Simulation summary

r2SCAN on HSE06 geometries run on MgO (magnesium oxide), Na_Mg–N_O, charge +1, spin 1/2, about Cs symmetry, nucleus: O with 1 N at 1.46 Å and 4 Mg at 2.01 to 2.26 Å, 1.46 Å from the atom with the most spin (remark: this charge is never the stable one) finished: quadrupolar coupling constant χ of oxygen-17 = -13.4 MHz, net spin within the atom's Voronoi cell = 0.109 electrons
r2SCAN on HSE06 geometries run on monoclinic ZrO2 (P21/c), Ge on Zr's site next to Ta on Zr's site, charge 0, spin 1/2, about C1 symmetry, nucleus: O with 1 Ge at 1.84 Å and 2 Zr at 2.12 to 2.16 Å, 1.84 Å from the atom with the most spin (remark: this charge is never the stable one) finished: quadrupolar coupling constant χ of oxygen-17 = -4.46 MHz, net spin within the atom's Voronoi cell = 0.079 electrons
r2SCAN on HSE06 geometries run on hexagonal germanium dioxide, F_O–Al_Ge, charge -1, spin 1/2, about C1 symmetry, nucleus: O with 2 Ge at 1.72 to 1.79 Å, 1.79 Å from the atom with the most spin (remark: this charge is never the stable one) finished: quadrupolar coupling constant χ of oxygen-17 = -7.71 MHz, net spin within the atom's Voronoi cell = 0.065 electrons
r2SCAN on HSE06 geometries run on alpha-alumina, point defect Au_Al, charge +1, spin 1/2, about C1 symmetry, nucleus: O with 3 Al at 1.84 to 2.00 Å and 1 Au at 2.16 Å, 2.16 Å from the atom with the most spin (remark: the sign means little, as η is near 1) finished: quadrupolar coupling constant χ of oxygen-17 = 2.86 MHz